First-principles data

Calculations on the metal with the most spin at an O vacancy (charge +1) in amorphous Ga-Zn-O with Ga:Zn = 1:2 with r2SCAN (remark: not checked against measurements; a learned potential made the glass; the isotropic part lacks core polarization; such forms are almost never the stable ones; some sites may ionize in a larger cell; some sites aren't minima in HSE06) yield an isotropic ⁶⁷Zn hyperfine coupling (mean over 8 sites where that is Zn) of 298 MHz, an isotropic ⁶⁷Zn hyperfine coupling (lowest of 8 sites where that is Zn) of 184 MHz, an isotropic ⁶⁷Zn hyperfine coupling (highest of 8 sites where that is Zn) of 544 MHz and a scatter (1σ) of the isotropic ⁶⁷Zn hyperfine coupling (over 8 sites where that is Zn) of 113 MHz.

Calculations on the reaction N-H* + MoOF4 → N-MoOF3* + HF at a full inhibitor layer of acetic acid (bound by AcOH + NH2* → C2H3O2* + NH3; 4.3 per nm²) on a-Si3N4 surface bearing 4.3 NH2 groups and 4.3 NH groups per nm² (cell footprint 1.16 nm², gas pressure set to 10 Pa) with transition-state theory on rev-vdW-DF2//r²SCAN+rVV10 (remark: not checked against measurements; a structure isn't fully relaxed; from a constrained structure, not a true saddle; its edge-sharing tetrahedra may be unusually reactive; one patch of a glass that a learned potential made; the slab has a lower form; with estimated vibrations) yield an Arrhenius activation energy referenced to the adsorbed state at 400 °C of 1.35 eV, a log10 of the first-order rate constant for reaction of the adsorbed species, in s⁻¹, at 400 °C of 3.1, a log10 of the reverse rate constant in s⁻¹ at 400 °C of 7.2 and a log10 of the reaction probability per impingement at T = 400 °C of -5.5.

Calculations on interstitial H in the SiO2/Si(110) interface region (distance to interface 2 = 5.2 Å, in a-SiO2, CN(O) = 1 at q = +1, CN(Si) = 1 at q = -1) with HISS (remark: one site in one model; shallow levels aren't counted) yield a most stable defect charge state with the Fermi energy at the top of the silicon valence band of 1 e and a stable charge state with the Fermi level at the conduction band minimum of Si of -1 e.

With optB88-vdW//rev-vdW-DF2, we obtain for the reaction CH3CHC* → CH2CHC* + H* on Al-terminated Al3Ti(110) (remark: the same calculation in rev-vdW-DF2 missed its lab check) an E_a from the adsorbed reactant of 1.31 eV.

Calculations on a Ga atom (neighbours O at 1.84, 1.87, 1.90, 2.00 and 2.10 Å; nearest metal Ga at 2.91 Å; 1.99 Å from the defect) at an O vacancy (charge +1; the missing O was bonded to 3 Ga; nearest metals Ga at 1.7 Å, Ga at 2.0 Å, Ga at 2.3 Å, Ga at 3.1 Å and Ga at 3.2 Å) in Ga2O3 with an amorphous structure with r2SCAN (remark: not checked against measurements; a learned potential made the glass; this method's Ga and In couplings were 30 to 70% too small in two measured radicals; the isotropic part lacks core polarization; this form is never the stable one in HSE06) yield an a_iso for ⁶⁹Ga of 83.0 MHz, a principal value of A(⁶⁹Ga) with the smallest magnitude of 72.0 MHz, a ⁶⁹Ga hyperfine coupling A_yy (intermediate-magnitude principal value) of 74.0 MHz and a ⁶⁹Ga hyperfine tensor eigenvalue of greatest magnitude of 102 MHz.

With PBEsol on HSE06 geometries, we obtain for the O–H complex (O_C–H_i) in 4H-CSi [P63mc] (4H polytype, charge 0, spin 1/2, on the quasi-cubic site of C, about C1 symmetry, nucleus: Si with 4 C at 1.86 to 1.89 Å, 2.93 Å from the atom with the most spin) (remark: this charge is never the stable one; the isotropic part lacks core polarization) a ²⁹Si Fermi contact term of -17.3 MHz and an anisotropic ²⁹Si hyperfine constant b (A∥ = a + 2b) of -2.06 MHz.

With r²SCAN+rVV10//rev-vdW-DF2, we obtain for O loss from RuO4* to give RuO3* and O* on the Al-terminated (100) facet of RuAl already carrying 22.3 Ru adatoms per nm² (periodic surface cell of 1.07 square nanometres) (remark: the same calculation in rev-vdW-DF2 missed its lab check on clean surfaces' barriers; the program warned about an electronic state; it may split as it lands; the surface itself rearranges; the layer rearranges into a lower form than its reference; the layer is metastable) an E_a from the adsorbed reactant of 1.58 eV.

With PBEsol on rescaled r²SCAN geometries, we obtain for an isolated [111] wire in vacuum, 1.73 nm in diameter, of Ta [Im-3m] (periodic cell containing 37 atoms) (remark: not checked against measurements) an energy per atom relative to the bulk crystal at 0 K of 0.703 eV/atom and a surface excess energy based on nominal area at 0 K of 2.73 J m-2.

With harmonic transition-state theory on optB88-vdW//rev-vdW-DF2, we obtain for the reaction cyclo[CH(SiH3)CHCHCHCH]* → (Cp)* + SiH3* on Si-terminated TaSi2(10-12) (remark: the same calculation in rev-vdW-DF2 missed its lab check on barriers; an adsorbed state has a lower form, perhaps behind a barrier) a log10 of the rate constant of the forward reaction in s⁻¹ at 200 °C of 9.0, a log10 of the rate constant of the forward reaction in s⁻¹ at 300 °C of 9.7 and a log10 of the rate constant of the forward reaction in s⁻¹ at 400 °C of 10.2.

Calculations on the aqueous equilibrium [Zr(OH)2(H2O)6]²⁺ + H3PO4 ⇌ [Zr(H2PO4)(OH)(H2O)6]²⁺ + H2O (ligand, in any protonation state: phosphate) with ωB97M-V/SMD//B3LYP-D4 with 12 explicit outer waters (remark: not checked against measurements, and ωB97M-V/SMD's mean absolute error on binding constants is 1.8 log units) yield a logarithm of the equilibrium constant (log_10 K) at 25 °C of 2.9 and a ΔG° of reaction at 25 °C of -16.3 kJ mol⁻¹.

Calculations on iPr-amd adsorbed on Al/Co-terminated CoAl(110) (iPr-amd: N,N'-diisopropylacetamidinate) with rev-vdW-DF2 yield a closest C(ads)–Co(surf) contact of 2.02 Å, a closest N(ads)–Co(surf) contact of 1.98 Å, a closest N(ads)–Al(surf) contact of 1.93 Å, a longest C-C bond length in the adsorbate of 1.53 Å and a longest C-N bond length in the adsorbate of 1.51 Å.

Calculations on a Cu vacancy in Al2Cu [I4/mcm] with RPBE (remark: the same calculation in r2SCAN missed its lab check on diffusion in compounds) yield a basal-plane migration energy of 1.17 eV, a basal-plane diffusion activation energy Q, E_f + E_m, stoichiometric composition at 300 °C of 1.95 eV, an E_m along c of 0.69 eV and an activation energy for diffusion along c (formation + migration), stoichiometric crystal at 300 °C of 1.46 eV.

Calculations on a free-standing (001) film of 6 cation layers cut from anatase (I41/amd) TiO2 (2×2 cell, with 2 × (O added as a peroxide) on each face per 57 Å² cell) with r²SCAN+rVV10 (remark: the same calculation in HSE06 missed its lab check; the k-mesh can miss a band edge) yield an ionization energy from the bulk VBM averaged over both surfaces of 7.85 eV.

With HSE06, we obtain for parkerite-type Bi2Rh3S2 (structure relaxed with r2SCAN, axes chosen so that a > b > c) an average Fermi velocity of 5.16 ×10⁵ m/s.

With r²SCAN on HSE06 geometries, we obtain for Ga-site Pt in GaInO4Zn [P2/m] (Ga and Zn ordered in rows, charge +2, spin 1/2, about C1 symmetry, nucleus: Zn with 4 O at 1.94 to 2.10 Å, 3.51 Å from the atom with the most spin) (remark: the isotropic part lacks core polarization) an isotropic hyperfine coupling constant of ⁶⁷Zn of -1.66 MHz and a ⁶⁷Zn dipolar hyperfine coupling T (A∥ = a_iso + 2T) of 2.04 MHz.

With r²SCAN+rVV10, we obtain for the etch step NF3(g) → F (on 3 Mo) + NF2 (on 1 Mo) (NF3 breaking its N-F bond) on Mo (110) surface, no adsorbates (in-plane supercell area: 1.12 nm2) (remark: not checked against measurements) an intrinsic barrier from the adsorbed state of 0.04 eV, an E_TS relative to the separated reactants of -0.46 eV, a reverse activation barrier, E_a,rev of 3.98 eV and a highest overall barrier between any state and a later state on the energy profile of 0.04 eV.

With r²SCAN+rVV10, we obtain for the band of the bend of SiH bonded to three Si (4 modes per cell) at the reacting site after the step N-H* + MoO2Cl2 → N-MoO2Cl* + HCl on NH2/H-terminated Si(100)-(2×1) (one of each per dimer, all NH2 on the same side of the dimer row) (slab model with a cell area of 1.2 nm²) (remark: the product may have lower forms) a harmonic vibrational frequency of the band's lowest mode of 606 cm⁻¹, a maximum harmonic wavenumber among the band's modes of 636 cm⁻¹, a harmonic wavenumber for polarization perpendicular to the surface of 607 cm⁻¹ and a band position (harmonic, electric vector parallel to the surface) of 614 cm⁻¹.

With r²SCAN+rVV10, we obtain for the 180° domain wall on (21-30) in wurtzite GaN (an IDB* with a kink every 2½ cells, whose step moves those kinks, at -3% biaxial strain across the polar axis) (remark: not checked against measurements) a domain-wall energy of 463.9 mJ/m², a domain-wall migration barrier per unit area of 270.7 mJ/m², a field needed to eliminate the energy barrier to moving the whole wall at 0 K of 31 MV/cm and a polarization difference across the domain wall of 294.6 μC/cm2.

Calculations on decohesion between adjacent (110) planes in FLi [Fm-3m] (cleaved between atomic layers 1.41 Å apart, each surface terminated by both Li and F) with r2SCAN (remark: on a k-mesh that may miss the band edges) yield a calculated band gap at a rigid opening of 1.05 Å of 7.63 eV, a calculated band gap at a rigid opening of 1.4 Å of 6.94 eV, a calculated band gap at a rigid opening of 1.9 Å of 6.32 eV, a calculated band gap at a rigid opening of 2.6 Å of 5.92 eV and a calculated band gap at a rigid opening of 3.6 Å of 5.85 eV.

With r²SCAN on HSE06 geometries, we obtain for the La–H complex (La_Hf–H_i) in m-HfO2 (charge +1, spin 1/2, about C1 symmetry, nucleus: Hf with 7 O at 2.02 to 2.47 Å, 2.05 Å from the atom with the most spin) (remark: the isotropic part lacks core polarization) an isotropic hyperfine coupling constant of ¹⁷⁷Hf of -18.9 MHz and a dipolar ¹⁷⁷Hf hyperfine coupling constant T (A∥ = a_iso + 2T) of -0.84 MHz.

With r2SCAN, we obtain for interstitial Mg in Si-rich a-SiN:H (13 at.% H) (charge state q = +1, electron chemical potential at midgap, average over the cells' most stable sites) (remark: not checked against measurements; the glass is a bond-switching model; charge or spin leaves the guest in some cells; the glass settled further in some cells; the guest binds to a flaw of the glass in some cells) a solution energy relative to bulk Mg of 1.06 eV and a solution energy (atomic Mg reference) of -0.65 eV.

Calculations on the gas-phase dissociation SiCl(NMe2)2⁻ → SiCl(NMe2)⁻ + NMe2 with ωB97M-V//ωB97X-D3(BJ) (remark: not checked against measurements) yield a D(0 K) of 3.40 eV.

With RPBE//rev-vdW-DF2, we obtain for the elementary step SiHF* + * → SiF* + H* on NbSi2(10-12) with Si termination (remark: the surface itself rearranges) an E_a from the adsorbed reactant of 0.05 eV.

With ωB97X-D3(BJ), we obtain for gaseous HNC⁺ (doublet, cation of: hydrogen isocyanide) a N–C interatomic distance of 1.131 Å, a N–H interatomic distance of 1.021 Å and a C–N–H angle of 180 °.

With HSE06, we obtain for an As-vacancy complex (As_C–V_C) in diamond (C) (charge 0, spin 1/2, about C2h symmetry, nucleus: C with 4 C at 1.52 to 1.55 Å, 2.44 Å from the atom with the most spin, mean of 4 alike) an A_iso(¹³C) of 7.60 MHz, an anisotropic ¹³C HFC A_aniso (A∥ = A_iso + 2A_aniso) of 2.20 MHz, an atomic spin population (Voronoi partitioning) of 0.015 electrons, an atomic s spin population ρ_s (PAW sphere) of 0.001 electrons and a PAW-sphere p spin population of the atom of 0.011 electrons.

Calculations on O at the Σ13 (431)[-111] symmetric tilt grain boundary in fcc Cu (one solute per 0.98 nm² of boundary area) with r2SCAN (remark: not checked against measurements) yield an interstitial free-surface segregation energy relative to bulk Cu, solute left where the cleavage places it (negative when bound) of -1.75 eV.

Calculations on the reaction Ni(CH2CHCH2)2(g) + 3 AlH(CH3)2(g) → NiAl3(s) + 6 C2H2(g) + 19/2 H2(g) with RPBE//rev-vdW-DF2 (remark: this method missed its lab check, putting depositions too far uphill) yield a ΔE_elec of reaction of 12.43 eV, a reaction free energy at 200 °C with each gas at 1 bar of 4.34 eV, a reaction free energy at 300 °C with each gas at 1 bar of 2.99 eV and a reaction free energy at 400 °C with each gas at 1 bar of 1.63 eV.

Calculations on the band of the Mo-O stretch of OH bonded to Mo (one mode per cell) at the reacting site after the step O-MoCl4* + H2O + H2O → O-MoCl3(OH)* + HCl + H2O (earlier: MoCl5 binds at O-H and loses Cl as HCl) on low-cristobalite SiO2(101) (single-silanol coverage: 4.9 nm⁻²) (slab model with a cell area of 1.6 nm²) with r²SCAN+rVV10 (remark: such values missed their lab check in r2SCAN+rVV10; the product may have lower forms) yield a band position (harmonic approximation) of 705 cm⁻¹ and an ω_harm (D in place of H) of 706 cm⁻¹.

With r²SCAN+rVV10, we obtain for aniline adsorbed on hydroxylated m-ZrO2(-111) with 4.5 bridging OH/nm² (1.33 nm² periodic slab model) (remark: not checked against measurements; includes a rearrangement of the surface) an E_ads of the molecule (negative = bound) of -1.61 eV.

With rev-vdW-DF2, we obtain for cyclic CH(O)CHCH2CH2CHCH adsorbed on the Rh(211) surface an adsorbate net charge from Bader charge analysis of -0.51 e, a Δφ on adsorption at 1.07 nm² per adsorbate of -0.54 eV and a highest unscaled harmonic adsorbate frequency ω_max of 3033 cm⁻¹.

With scalar-relativistic PBE0, we obtain for an isolated Sr⁰–Mo⁰ atom pair (lowest electronic state found, relative to the separated-atom limit) (remark: not checked against measurements) an energy relative to the separated atoms at R = 1.4 Å of 34.98 eV, an energy relative to the separated atoms at R = 1.5 Å of 22.48 eV, an energy relative to the separated atoms at R = 1.6 Å of 14.33 eV, an energy relative to the separated atoms at R = 1.8 Å of 5.860 eV, an energy relative to the separated atoms at R = 2 Å of 2.842 eV and an energy relative to the separated atoms at R = 2.2 Å of 1.521 eV.

With r2SCAN, we obtain for a Zn atom (bonded to 4 O; 3.24 Å from the defect) at an O vacancy (charge 0; the missing O was bonded to 2 In and 2 Zn; nearest metals In at 1.4 Å, Zn at 2.1 Å, In at 2.7 Å, Zn at 3.2 Å and Zn at 3.3 Å) in amorphous In-Zn-O with In:Zn = 1:3 (remark: not checked against measurements; a learned potential made the glass; includes a lasting rearrangement of the glass; with the core hole its sign may differ) an initial-state contribution to the Zn 1s binding energy shift from the average over Zn atoms in the defect-free film of -0.04 eV and a Zn 1s binding energy shift without final-state effects, relative to the same atom in the absence of the defect of 0.09 eV.